* dititanium nitride in No. 136, I bound to the N vacancy, I coordinated by 8 Ti and 3 N, host Ti displaced from the lattice sites: PBEsol on rescaled r²SCAN geometries (remark: not checked against measurements; the lowest interstitial has a host atom off its site, which may take a high barrier to reach; in the undisturbed crystal it would dissolve less, bind to vacancies more strongly and perhaps move faster; the small cell strains the interstitial, raising its energy) interstitial I–vacancy binding energy without zero-point correction (positive = attractive) 1.32 eV, E$_b$(I–vacancy) for interstitial I (positive = bound, incl. r²SCAN ZPE) 1.32 eV
* extra In atom at an interstitial site near the amorphous Al$_2$O$_3$/amorphous InGa$_3$Zn$_2$O$_8$ interface, 3.8 Å into the amorphous InGa3Zn2O8 from interface 1, bonded to 5 O at charge +3, Fermi level at the VBM of amorphous InGa3Zn2O8, against tetragonal In: HISS (remark: one site in one model; includes a wider rearrangement of the stack; the defect moves or rebonds away from this site; not converged with the cell's size; a hybrid's energy for a metal is a doubtful reference; not checked against measurements) formation energy for a defect charge of +3 -9.01 eV
* bixbyite In2O3 in Ia-3, interstitial Si, charge +4, no free-carrier scattering, 1e20 defects/cm³: r²SCAN + T-matrix and Boltzmann transport (remark: this method missed its lab check on dopants that give free carriers; the defect's scattering is probably a little low) mean phonon relaxation rate due to defect scattering at 0.5 THz 0.31 ns⁻¹, mean phonon relaxation rate due to defect scattering at 1 THz 6.5 ns⁻¹, mean phonon relaxation rate due to defect scattering at 1.5 THz 50 ns⁻¹, mean phonon relaxation rate due to defect scattering at 2 THz 120 ns⁻¹, mean phonon relaxation rate due to defect scattering at 3 THz 180 ns⁻¹, mean phonon relaxation rate due to defect scattering at 4 THz 160 ns⁻¹
* amorphous InZnO_x (In/Zn = 1/1), In atom (bonded to 6 O at 2.14 to 2.53 Å), quenched structure 7, no defects: LAK on r²SCAN geometries (remark: such values missed their lab check, which had only other elements; a learned potential made the glass) indium-115 quadrupolar coupling C_Q 225 MHz
* interfacial Mn at coincident Ru(0001)/TiN(001), interfacial solute density of one atom per 1.01 nm², 16:11 surface cells in coincidence at 4.3°, TiN side strained by 3.1% and -0.2%: PBEsol (remark: the same calculation in r2SCAN missed its lab check; an idealized interface, with no sites tried inside the TiN) effect of solute on work of separation, per solute atom, Rice-Wang (positive = cohesion-enhancing, negative = embrittling), TiN-side fracture surface carrying the solute 2.95 eV
* oxidative addition reaction Mo(CO)5 + H2S → MoH(SH)(CO)5 in the gas phase: PW6B95-D3(BJ)//ωB97X-D3(BJ) (remark: the same calculation in ωB97M-V missed its lab check on activation energies) ΔH‡(298 K) relative to separated reactants on the singlet surface 4.8 kJ/mol
* cubic BN (F-43m) with Mg on 6.25% of the B sites (5.3×10²¹ cm⁻³), periodic array of neutral dopants, at the undoped r2SCAN lattice, no spin-orbit coupling: TASK on r²SCAN geometries (remark: not checked against measurements) change in VBM energy due to doping, with the host atom cores as reference 0.329 eV, fraction of spectral weight preserved at the valence band edge 76 %, fraction of the valence band edge state on magnesium 2.5 %, shift of the conduction band minimum on doping, referenced to the host atomic cores 0.111 eV, unfolded weight at the conduction band edge E$_c$ 95 %, CBM weight on Mg 3.9 %
* clean ($\bar{1}$11) surface of monoclinic ZrO$_2$, ordered monolayer of the phosphonic acid C7H9O3P (R-PO(OH)2 → RPO3H* + H*, R = benzyl, H* on a surface anion), 4.51 molecules/nm², 2 per cell: rev-vdW-DF2 (remark: this kind of calculation missed its lab check; a proton has passed between the heads, so the equation gives their average form) monolayer height, measured from the uncoated surface's highest atom to the molecules' highest atom with H omitted 7.4 angstrom
* a-In–Ga–Zn–O with cation ratio In:Ga:Zn = 2:3:1, O atom (bonded to 1 In, 2 Ga and 1 Zn; to 1 In, 1 Ga and 2 Zn without the defect; 2.77 Å from the defect) at interstitial H (charge -1; as a hydroxyl; nearest metals Zn at 2.3 Å, Zn at 2.4 Å, In at 2.6 Å, Ga at 2.6 Å and Ga at 2.7 Å): r²SCAN (remark: such values missed their lab check; a learned potential made the glass; metals trap two of the electrons, and in HSE06 such forms are almost never as stable as charge +1; includes a lasting rearrangement of the glass) ¹⁷O QCC (C_Q) 2.23 MHz, η$_Q$ 0.07
* InAlP$_2$ in No. 115, Ce on the In site ($\mathrm{Ce_{In}}$): DD-RSH-CAM distance between Ce and its nearest neighbor P in the 0 charge state 2.75 angstrom, displacement of Ce from the lattice site in charge state 0 0.07 angstrom
* reaction SiH3CH3* → SiH2CH3* + H* on Si-terminated MnP-type RhSi(011) (axes b < a < c) precovered with 8.8 CH3 per nm², A = 1.58 nm²: rev-vdW-DF2 (remark: this method missed its lab check on clean surfaces' barriers; the layer has a lower arrangement that the search missed; the barrier may be too high, as the path starts above the reactants' lowest state; counts from the reactant's rearranged layer; the top may be too high, as its layer is in a higher form than the reactant's; the search may have missed a lower arrangement of the layer) TS energy vs. gas-phase reactant 0.98 eV
* tungstenite (tungsten disulfide) in No. 194, C on the S site paired with C on the S site ($\mathrm{C_{S}}$–$\mathrm{C_{S}}$), 2H polytype, at the measured lattice, charge -2, D3h symmetry, local vibrational mode: the 5th highest of 5, mostly of atoms other than the defect's C and C, in a phonon gap: r²SCAN (remark: its lab check passed, but had no case like this) harmonic vibrational frequency shift on substituting ¹³C for both ¹²C atoms of the defect -0.3 cm-1